Simulation summary

| Compound | System | Theory | Remark | Result |
|---|---|---|---|---|
| gas-phase ion-pair formation e⁻ + Te(iPr)Cl → Te(iPr)⁺ + Cl⁻ + e⁻ | - | PBE0-D3(BJ)//ωB97X-D3(BJ) | not checked against measurements | reaction threshold energy from thermochemistry at 0 K 7.23 eV |
| the aqueous cleavage of the B-O bond of B(OH)2-OPO(OH)2 (a cluster model of borophosphosilicate glass) by water | 3 further explicit waters, in pure water, associative path | ωB97M-V/C-PCM//B3LYP-D4 | this method missed its lab check | ΔGRC relative to isolated reactants (T = 25 °C) -9.8 kJ mol⁻¹; G(TS1) − G(separated reactants) for B–O formation at 25 °C 16.9 kJ mol⁻¹; Gibbs energy change from the separated reactants to the first intermediate (adduct) at 25 °C 10.1 kJ mol⁻¹; G(INT2, adduct) − G(separated reactants) at 25 °C 10.6 kJ mol⁻¹; free energy at 25 °C of the third activated complex (cleavage of the B-O bond) with the separated reactants taken as zero 8.9 kJ mol⁻¹; free energy of the product complex with respect to the isolated reactants at 25 °C -25.1 kJ mol⁻¹ |
| gas-phase ion-pair formation e⁻ + Ir(acac)3 → Ir(acac)2⁺ + acac⁻ + e⁻ | acac: acetylacetonato | r2SCAN-D4//ωB97X-D3(BJ) | not checked against measurements; an electronic state is unsure | reaction threshold energy from thermochemistry at 0 K 7.22 eV |
| beta-silicon nitride | N-site C next to Si-site B (C_N–B_Si), charge +1, spin 1/2, on the N site with 3 Si at a mean 1.73 Å, about C1 symmetry, nucleus: Si with 4 N at 1.70 to 1.91 Å, 2.71 Å from the atom with the most spin | PBEsol on HSE06 geometries | - | Voronoi atomic spin population ρ 0.012 electrons |